Calculated properties

We ran r²SCAN+rVV10 on C5H4 (C2/m) and found that its holes' distance to the next band at their edge is 0.67 eV, its electrons' least distance to the next band, among the states near their edge is 1.79 eV, its holes' least distance to the next band, among the states near their edge is 0.59 eV, its distance from the electrons' edge to the other spin's is 0.00 eV and its distance from the holes' edge to the other spin's is 0.00 eV. We ran a learned potential, Reuss's bound at 300 K, on a structure that the potential relaxed and DFT didn't on Li4ZnP2 (R-3m) and found that its Reuss bulk modulus at 300 K by a learned potential is 48.8 GPa. When LiYIn2 (Fm-3m) is calculated with r2SCAN, the net moment is 0.0 μB per atom. When SrNi2Si2 (I4/mmm) (wavelength: 800, thickness: 10) is calculated with PBE, from the optical spectrum, the plasma energy of the free electrons is 5.25 eV. We ran r2SCAN on Na2CdSiS4 (I-4) and found that its density is 2.71 g/cm³, its energy above competing phases is 20 meV/atom and its cohesive energy is 3.54 eV/atom. When LaZnSbO (P4/nmm) is calculated with GW (G₀W₀@r²SCAN), the calculated band gap is 0.8 eV. When Sc3Cd4 (R-3) is calculated with r2SCAN, the density is 6.41 g/cm³, the energy above competing phases is 16 meV/atom, the cohesive energy is 2.63 eV/atom and the states at Fermi level is 0.71 per eV per atom. When RbInS2 (I-42d) is calculated with r²SCAN+rVV10, the density is 3.73 g/cm³, the energy above competing phases is 49 meV/atom and the cohesive energy is 3.52 eV/atom.